Computed values

At the r²SCAN + SOC level, electron transport in Ag3AsSe4 (I-42m) (remark: The undoped crystal's own electrons and holes change the coefficient by 10 μV/K or more up to 10¹⁸ per cm³ at 300 K, up to 10¹⁹ at 600 K and up to 10²⁰ at 900 K, and the second set's often at heavier doping and lower temperature too. Those values hang on the gap, and on giving electrons and holes the same relaxation time. r2SCAN usually makes a gap too narrow. HSE06 gives these bands a gap of 0.56 eV) shows a thermopower S with 1e+18 carriers/cm³ at 600 K of -65 uV/K, a thermopower S with 1e+19 carriers/cm³ at 600 K of -107 uV/K and a thermopower S with 1e+20 carriers/cm³ at 600 K of -119 uV/K.
According to r²SCAN+U, Zn2FeCr3O8 (R-3m) (at 300 K) has a cubic anharmonic force as a percentage of the harmonic force at classical thermal displacements of 15, a 4ph percentage of the scattering rate of heat-carrying modes of 5 and a Wigner coherence term as a percentage of total κ_L of 1.
According to DFT (r2SCAN), CuY3SiSe7 (P63) has a nearest-neighbour Si–Se distance of 2.25 Å, a nearest-neighbour Cu–Se distance of 2.34 Å and a nearest-neighbour Y–Se distance of 2.87 Å.
According to DFT (r2SCAN), AlSb has an electron-phonon contribution to the band gap temperature coefficient at 300 K (fixed lattice) of -0.37 meV/K, a constant-volume zero-point band-gap renormalisation of -54 meV and a fixed-lattice el-ph ΔE_g(300 K) including ZPR of -133 meV.